According to PBEsol ΔSCF on r2SCAN+rVV10 geometries, a surface Ta atom (bonded to 10 Ta, and to 2 C of the adsorbate; 0.1 Å above the adsorbate-free surface's top heavy atom; one of 2 alike) beside intact adsorbed pyridine on bare Ta(110) slab (coverage 0.81 per nm²) (remark: its lab check passed, but had no case like this) has a Ta 4f7/2 core-level binding energy relative to E<sub>F</sub> (calibrated against one experimental peak) of 22.04 eV and a Ta 4f7/2 core-level shift with respect to the substrate line of 0.47 eV.
At the PBEsol ΔSCF on r2SCAN+rVV10 geometries level, a surface Ta atom (bonded to 5 N, and to Cl of the adsorbate; 0.6 Å below the adsorbate-free surface's top heavy atom) beside reacted SiCl2 (split into ClSi (on N and Ta) and Cl (on Ta)) on adsorbate-free cubic-phase TaN(100) with structural distortion (coverage 0.65 per nm²) (remark: its lab check passed, but had no case like this; the thin slab distorts; the surface is metastable, as it has a lower form; includes a rearrangement of the slab; the slab is probably too thin, so it may be 0.4 eV off; its calibration, in a metal, may not carry over; other products may be lower) shows a Ta 4f7/2 core-level binding energy relative to E<sub>F</sub> (calibrated against one experimental peak) of 24.11 eV.